Simulation summary

According to transition-state theory on HSE06-D3(BJ)//r2SCAN+rVV10, the reaction Ru(tmm)(CO)3 → Ru(tmm)(CO)2* + CO (Ru(tmm)(CO)3 = tricarbonyl(trimethylenemethane)ruthenium) on NH<sub>2</sub>-functionalized α-cristobalite SiO<sub>2</sub>(101) (4.9 groups nm⁻²) (lateral cell area 1.63 nm², under 10 Pa of gas) (remark: r2SCAN+rVV10 missed its lab check on sticking probabilities; a lower path may exist; the slab has a lower form; the surface is metastable, as it has a lower form) has a log10 of net reaction events per site per second at 150 °C, disregarding competing reactions of -13.0, a log10 of net reaction events per site per second at 250 °C, disregarding competing reactions of -10.5, a log10 of net reaction events per site per second at 350 °C, disregarding competing reactions of -8.8 and a log10 of net reaction events per site per second at 450 °C, disregarding competing reactions of -7.5. According to transition-state theory on r2SCAN+rVV10, the reaction [C4H7O]* + MoF6 → F* + [C4H7O]MoF5* at a full inhibitor layer of butanal (bound by butanal → C4H7O* + ½ H2; 4.0 per nm²) on W(110) (clean surface) (lateral cell area 1.48 nm², under 10 Pa of gas) (remark: not checked against measurements; from a constrained structure, not a true saddle; the adsorbed precursor is ionized, so this holds only at about one per cell; the product can fall back, so it assumes a further step that takes 1 s; the top may be a constrained point on the way into the layer; with estimated vibrations) has a log10 of net reaction events per site per second at 250 °C, disregarding competing reactions of 4.2, a log10 of net reaction events per site per second at 400 °C, disregarding competing reactions of 1.2 and a log10 of net reaction events per site per second at 550 °C, disregarding competing reactions of -1.3. According to transition-state theory on rev-vdW-DF2//r2SCAN+rVV10, the reaction [C4H9S]* + Si(NCO)4 → NCO* + [C4H9S]Si(NCO)3 at a full inhibitor layer of butanethiol (bound by BuSH → C4H9S* + ½ H2; 6.1 per nm²) on Cu(111) (clean surface) (lateral cell area 1.48 nm², under 10 Pa of gas) (remark: not checked against measurements; a surface atom is drawn up, over an unknown barrier; an inhibitor lifts off the surface, over an unknown barrier; from a constrained structure, not a true saddle; the final products' energy is unknown; with estimated vibrations) has a log10 of net reaction events per site per second at 150 °C, disregarding competing reactions of -48.7, a log10 of net reaction events per site per second at 250 °C, disregarding competing reactions of -39.8 and a log10 of net reaction events per site per second at 350 °C, disregarding competing reactions of -33.7. At the transition-state theory on optB88-vdW//r2SCAN+rVV10 level, the reaction Ru(tmm)(CO)3 → Ru(tmm)(CO)2* + CO (Ru(tmm)(CO)3 = tricarbonyl(trimethylenemethane)ruthenium) at a full inhibitor layer of (dimethylamino)trimethylsilane (bound by SiMe3(NMe2) → SiC4H12N* + CH3*; 0.9 per nm²) on bare amorphous Al2O3 (1.11 nm² cell, gas at 10 Pa) (remark: not checked against measurements; an unconfirmed saddle; one patch of a glass that a learned potential made; the separated products may be too high; with estimated vibrations) shows a log10 of net reaction events per site per second at 150 °C, disregarding competing reactions of -6.0, a log10 of net reaction events per site per second at 250 °C, disregarding competing reactions of -5.0 and a log10 of net reaction events per site per second at 350 °C, disregarding competing reactions of -4.3. According to transition-state theory on HSE06-D3(BJ)//r2SCAN+rVV10, the reaction O-[C4H12NSi]* + HfCl4 → O-HfCl3* + [C4H12NSi]Cl at a full inhibitor layer of bis(dimethylamino)dimethylsilane (bound by SiMe2(NMe2)2 + H* → SiC4H12N* + C2H7N; 2.0 per nm²) on amorphous MoO<sub>3</sub> with 4.1 OH/nm² (model of the native oxide on Mo) (lateral cell area 1.46 nm², under 10 Pa of gas) (remark: not checked against measurements; an unconfirmed saddle; one patch of a glass that a learned potential made; with estimated vibrations) has a log10 of net reaction events per site per second at 150 °C, disregarding competing reactions of -3.5, a log10 of net reaction events per site per second at 250 °C, disregarding competing reactions of -3.0 and a log10 of net reaction events per site per second at 350 °C, disregarding competing reactions of -2.6. At the transition-state theory on r2SCAN+rVV10 level, the reaction Ge-H* + MoO2Cl2 → Ge-(MoO2Cl2·H)* on Si0.5Ge0.5(100)-(2×1), with one H on each dimer atom (1.22 nm² cell, gas at 10 Pa) (remark: this method missed its lab check on sticking probabilities; one random arrangement of the alloy; the product can fall back, so it assumes a further step that takes 1 s; with estimated vibrations) shows a log10 of net reaction events per site per second at 150 °C, disregarding competing reactions of -12.2, a log10 of net reaction events per site per second at 250 °C, disregarding competing reactions of -12.4, a log10 of net reaction events per site per second at 350 °C, disregarding competing reactions of -12.6 and a log10 of net reaction events per site per second at 450 °C, disregarding competing reactions of -12.7. At the transition-state theory on r2SCAN+rVV10 level, the reaction C7H5O2* → C7H5O* + O* at a full inhibitor layer of benzoic acid (bound by PhCOOH → C7H5O2* + ½ H2; 5.6 per nm²) on TiN (100), bare (supercell area of 1.78 nm²) (remark: this method missed its lab check on layers' densities and losses; faster ways of decomposing weren't searched; the product can fall back, so it assumes a further step that takes 1 s; the products may lie far above their lowest places; with estimated vibrations) shows a log10 of net reaction events per site per second at 150 °C, disregarding competing reactions of -27.3, a log10 of net reaction events per site per second at 250 °C, disregarding competing reactions of -22.1, a log10 of net reaction events per site per second at 350 °C, disregarding competing reactions of -18.6 and a log10 of net reaction events per site per second at 450 °C, disregarding competing reactions of -16.1. At the transition-state theory on HSE06-D3(BJ)//r2SCAN+rVV10 level, the reaction O-[C3H9Si]* + HfCl4 → O-HfCl3* + [C3H9Si]Cl at a full inhibitor layer of (dimethylamino)trimethylsilane (bound by SiMe3(NMe2) + H* → SiC3H9* + C2H7N; 2.8 per nm²) on hydroxyl-covered wurtzite ZnO(0001) (bridging OH coverage 5.6 nm⁻²) (lateral cell area 1.44 nm², under 10 Pa of gas) (remark: not checked against measurements; from a constrained structure, not a true saddle; the polar slab has an unscreened field; the top may be a constrained point on the way into the layer; with estimated vibrations) shows a log10 of net reaction events per site per second at 150 °C, disregarding competing reactions of -2.4, a log10 of net reaction events per site per second at 250 °C, disregarding competing reactions of -2.0 and a log10 of net reaction events per site per second at 350 °C, disregarding competing reactions of -1.8. According to transition-state theory on optB88-vdW//r2SCAN+rVV10, the reaction [C8H17S]* + Ru(tmm)(CO)3 → [C8H17S]Ru(tmm)(CO)2* + CO (Ru(tmm)(CO)3 = tricarbonyl(trimethylenemethane)ruthenium) at a full inhibitor layer of 1-octanethiol (bound by OctSH → C8H17S* + ½ H2; 5.7 per nm²), less one molecule per cell, on Ru(0001) (clean surface) (lateral cell area 1.57 nm², under 10 Pa of gas) (remark: not checked against measurements; from a constrained structure, not a true saddle; the reference layer relaxed to a lower form; the top may be a constrained point on the way into the layer; with estimated vibrations) has a log10 of net reaction events per site per second at 150 °C, disregarding competing reactions of -13.1, a log10 of net reaction events per site per second at 250 °C, disregarding competing reactions of -10.9 and a log10 of net reaction events per site per second at 350 °C, disregarding competing reactions of -9.4. According to transition-state theory on ωB97M-V//r2SCAN+rVV10, the reaction O-H* + ZrCp(NMe2)3 → O-Zr(C5H5)(NMe2)2* + HNMe2 (ZrCp(NMe2)3 = (cyclopentadienyl)tris(dimethylamido)zirconium) at a full inhibitor layer of (dimethylamino)trimethylsilane (bound by SiMe3(NMe2) + H* → SiC3H9* + C2H7N; 2.5 per nm²), less one molecule per cell, on a-HfO<sub>2</sub> with an OH site density of 6.7 sites/nm² (lateral cell area 1.19 nm², under 10 Pa of gas) (remark: not checked against measurements; a higher saddle may lie on the way; an unconfirmed saddle; one patch of a glass that a learned potential made; the separated products may be too high; with estimated vibrations) has a log10 of net reaction events per site per second at 150 °C, disregarding competing reactions of 1.7, a log10 of net reaction events per site per second at 250 °C, disregarding competing reactions of 0.3 and a log10 of net reaction events per site per second at 350 °C, disregarding competing reactions of -0.7. According to transition-state theory on rev-vdW-DF2//r2SCAN+rVV10, the reaction RuEt(CO)2* + H2 → RuH(CO)2* + C2H6 on hydroxylated monoclinic ZrO2(-111), with 4.5 bridging OH per nm², carrying the product of O-H* + RuCpEt(CO)2 → O-RuEt(CO)2* + CpH (lateral cell area 1.33 nm², under 10 Pa of gas) (remark: not checked against measurements; a higher saddle may lie on the way; the reference surface relaxed to a lower form) has a log10 of net reaction events per site per second at 150 °C, disregarding competing reactions of -6.0, a log10 of net reaction events per site per second at 250 °C, disregarding competing reactions of -4.5, a log10 of net reaction events per site per second at 350 °C, disregarding competing reactions of -3.4 and a log10 of net reaction events per site per second at 450 °C, disregarding competing reactions of -2.7. At the transition-state theory on r2SCAN+rVV10 level, the reaction MoO2Cl2 → MoO2Cl* + Cl* at a full inhibitor layer of (dimethylamino)dimethyl(3,3,3-trifluoropropyl)silane (bound by SiMe2(C2H4CF3)(NMe2) → SiC7H15NF3* + ½ H2; 2.0 per nm²) on Mo(110) (clean surface) (lateral cell area 1.54 nm², under 10 Pa of gas) (remark: not checked against measurements; an upper limit; other bonds change too; the adsorbed precursor is ionized, so this holds only at about one per cell; the inhibitors move aside, over an unknown barrier; with estimated vibrations) shows a log10 of net reaction events per site per second at 250 °C, disregarding competing reactions of 4.2, a log10 of net reaction events per site per second at 400 °C, disregarding competing reactions of 4.2 and a log10 of net reaction events per site per second at 550 °C, disregarding competing reactions of 4.1.